Simulation summary

gas-phase reaction SiCl2(OH)2 → SiCl(OH)2 + Cl by PBE0-D3(BJ) => initial-state Si-Cl bond length for the ligand that is lost 2.042 Å, summed Wiberg-Mayer bond order to the departing ligand 0.87, relaxed force constant of the cleaved bond, before cleavage 284 N/m, q_Bader(leaving ligand) in the reactant -0.77 e, electronic dissociation energy to unrelaxed fragments 477 kJ/mol
gas-phase reaction Si(nPr)Cl3 → Si(nPr)Cl2 + Cl by PBE0-D3(BJ) => initial-state Si-Cl bond length for the ligand that is lost 2.042 Å, summed Wiberg-Mayer bond order to the departing ligand 0.89, relaxed force constant of the cleaved bond, before cleavage 283 N/m, q_Bader(leaving ligand) in the reactant -0.76 e, electronic dissociation energy to unrelaxed fragments 465 kJ/mol
gas-phase reaction SiCl3I → SiCl2I + Cl by PBE0-D3(BJ) => initial-state Si-Cl bond length for the ligand that is lost 2.028 Å, summed Wiberg-Mayer bond order to the departing ligand 0.90, relaxed force constant of the cleaved bond, before cleavage 298 N/m, q_Bader(leaving ligand) in the reactant -0.74 e, electronic dissociation energy to unrelaxed fragments 437 kJ/mol